First-principles data

formula	symmetry	case	functional	shortest Er–N separation, defect charge +1 [Å]	distance of the Er atom from the lattice site, charge +1 [Å]	shortest Er–N separation, defect charge 0 [Å]	distance of the Er atom from the lattice site, charge 0 [Å]
InAl7N8	Cm	erbium substituting for aluminum, alloy with ordered site occupancy, 2a crystallographic site with 4 adjacent nitrogen atoms, 1.91 Å away on average	DD-RSH-CAM	2.16	0.09	2.16	0.05